First-principles data

[r2SCANh] SrPb₇Zr₄Ti₄O₂₄ (Fmm2, no. 42): E_form = -2.73 eV atom⁻¹
[DFT-HSE06] spinel mercury chromite: theoretical band-gap energy = 2.40 eV
[DFT-r2SCAN] Ag₃HfTe₄ (P4̄3m, no. 215): E_form = -0.38 eV atom⁻¹
[DFT-r2SCAN] Y₂GaSbO₇ (Imma, no. 74): net spin moment = 0.00 Bohr magnetons per atom
[the study of a defect (r2SCAN, against HSE06's band edges)] MgTa2N3 (P63/mcm), interstitial O: defect formation energy (DFE) with E_F at the center of the band gap, under defect-favoring growth conditions = 4.57 eV, midgap interstitial formation energy E_form relative to the elemental phase = 0.59 eV
[DFT-r2SCAN] YPd₅Te (P4/mmm, no. 123): mass per unit volume = 9.69 g/cm^3, energy relative to the most stable decomposition products = 14 meV per atom, cohesive energy per atom = 4.48 eV atom⁻¹, DOS at the Fermi level = 0.39 per eV per atom
[HSE06, as a correction to r2SCAN] (102̄)-oriented Al₂Te₄O₁₁ surface (P2₁/c, no. 14), atoms: as cut, against: InP: ionisation potential at the HSE06 level = 7.25 eV, electron affinity (EA) from the HSE06 hybrid functional = 3.19 eV
[DFT-r2SCAN] rubidium aluminate (I4̄2d, no. 122): mass per unit volume = 3.88 g/cm^3, energy relative to the most stable decomposition products = -159 meV per atom, cohesive energy per atom = 5.29 eV atom⁻¹
[a search for surface states (r2SCAN)] AlGeO₃ (P3̄1m, no. 162): surface band gap (semilocal DFT) = 0.00 eV
[HSEsol] BaCa₇Sn₄Se₁₆ (C2/m, no. 12): net spin moment = 0.00 Bohr magnetons per atom
[r2SCAN+rVV10] AgAsS (Pnma), (100) surface: ionization potential (IP) = 4.73 eV
[DFT-r2SCAN] FeGa₄Al (I4/mcm, no. 140): net spin moment = 0.28 Bohr magnetons per atom